Computed values

| crystal | space group | system | theory | remark | result |
|---|---|---|---|---|---|
| Co2RuAl2 | #12 | - | SevenNet-0 (machine-learned potential) | - | highest zone-center phonon frequency of the computed cell 362.4 1/cm |
| Sn4S3SeTe4 | #156 | - | HSE | - | calculated bandgap energy 0.00 eV |
| Co2MnAl | #123 | - | PBEsol+DMFT | - | largest screened d-shell local moment in the paramagnetic phase 3.233 Bohr magnetons; largest equal-time local magnetic moment of any d shell 3.457 Bohr magnetons |
| Pt5ZnAl2 | #65 | - | rMS-RPBEl | doubtful: it includes the strain energy of another functional's geometry | formation energy from the elements -0.84 eV atom⁻¹ |
| V2Mn3Al | #65 | uniaxially strained by -0.8% along [100] | r²SCAN | doubtful | total magnetic moment per atom 0.67 μ_B/atom |
| PbHg2SeTe2 | #156 | - | vdW-DF2 | - | formation energy from the elements -0.08 eV atom⁻¹ |
| TiN | P-62m | - | DFT-LDA | - | DOS near EF (about ±0.2 eV) 0.879 states/eV per atom |
| ordered Ga0.5Al0.5N | #166 | uniaxially strained by +1.5% along [0001] | MACE-MPA-0 (machine-learned potential) | - | mean atomic volume 9.1 Å³/atom |
| MgTiAuLi | #216 | - | r²SCAN+SOC | - | mean atomic volume 16.1 Å³/atom |
| LuYO4 | #8 | - | PBEsol+U | - | calculated lowest direct bandgap 3.716 eV |
| CaMn2O8 | #164 | - | MACE-MPA-0+D3(BJ) (machine-learned potential) | - | elastic stiffness c11 51.49 GPa; elastic stiffness c12 20.44 GPa; elastic stiffness c13 9.88 GPa; elastic stiffness c33 33.23 GPa; elastic stiffness c44 -1.81 GPa |
| Zr2PbGeS6Se2 | Cm | +1% biaxial strain in the (100) plane | r²SCAN+D3(BJ) | - | mean atomic volume 23.9 Å³/atom |
| VZr2Se5S | #8 | - | DFT-LDA | doubtful: it includes the strain energy of another functional's geometry | formation energy from the elements -1.10 eV atom⁻¹ |
| SrPbP | P4/nmm | - | PBEsol+D3(BJ) | - | calculated bandgap energy 0.00 eV |
| HfVB4 | #47 | 1/1 SL | PET-OMat-S (machine-learned potential) | - | formation energy from the elements -0.81 eV atom⁻¹ |
| PbCd3Se3Te | #25 | biaxially strained by +1.5% in the (010) plane | GGA-PBEsol | - | lowest q = 0 optical phonon frequency ν_opt (minus sign if imaginary) 22.77 1/cm; direction-averaged optical dielectric constant 7.872; zero-frequency electronic refractive index (directional average) 2.806 |
| Sc2SbBi | #194 | at 1 GPa | r²SCAN | - | length of lattice vector a 4.187 Å; unit cell dimension c 13.76 Å; mass per unit volume 6.685 g/cm3; avg. NN distance rNN 2.947 Å; shortest center-to-vertex distance in the Bi coordination polyhedron 3.010 Å; longest Bi–neighbour distance in the first coordination sphere 3.010 Å |
| Hf3NbCN3 | #71 | - | GGA-PBEsol | - | Debye temperature derived from elastic moduli 559.4 K |
| Cr3N2 | R-3m | -2.4% uniaxial strain along [1-100] | MACE-MPA-0 (machine-learned potential) | - | strain energy 4.667 meV atom⁻¹; tension-positive uniaxial stress -7.302 GPa |
| MgBe3S2Te2 | #160 | - | r²SCAN | - | mean atomic volume 20.7 Å³/atom |
| Mg2HgZnS4 | #121 | - | GGA-PBEsol | - | direction-averaged optical dielectric constant 5.703; zero-frequency electronic refractive index (directional average) 2.388; Δn (ne − no) -0.091 |
| Zn2SnSiSbAs3 | #1 | - | HSE | - | me* 0.07 m₀ |
| Pb3Sn2Se2Te3 | #160 | - | PET-OMAD-S (machine-learned potential) | without LO-TO splitting | highest optical phonon frequency at Γ 145 1/cm |
| Au3Ag4 | #71 | uniaxially strained by +3.6% along [010] | HSE | - | DOS near EF (about ±0.2 eV) 0.210 states/eV per atom; strain energy 3.757 meV atom⁻¹; tension-positive uniaxial stress 2.065 GPa |
| Hf3Sn | P63/mmc | - | HSEsol | - | DOS near EF (about ±0.2 eV) 0.626 states/eV per atom |
| PbCaF4 | I41/amd | - | PET-MAD-S 1.6 (machine-learned potential) | - | lowest q = 0 optical phonon frequency ν_opt (minus sign if imaginary) 81.52 1/cm |
| GaInAsSb | Pmm2 | - | GGA-PBEsol | - | mean atomic volume 28.4 Å³/atom |
| TiVAl2 | #123 | - | r²SCAN+SOC | - | mean atomic volume 15.0 Å³/atom |
| Al6N2P3As | #156 | - | GGA-PBEsol | - | lowest q = 0 optical phonon frequency ν_opt (minus sign if imaginary) 50.42 1/cm |
| TiPd7 | Fm-3m | +1.5% biaxial strain in the (001) plane | PET-OMat-S (machine-learned potential) | - | lowest q = 0 optical phonon frequency ν_opt (minus sign if imaginary) 13.68 1/cm |
| Ti3Au | P4/mmm | +2% biaxial strain in the (001) plane | GGA-PBEsol | without LO-TO splitting | highest optical phonon frequency at Γ 296 1/cm |
| RbO2Cl | #63 | biaxially strained by -0.5% in the (001) plane | GGA-PBEsol | - | direction-averaged optical dielectric constant 2.606; zero-frequency electronic refractive index (directional average) 1.614 |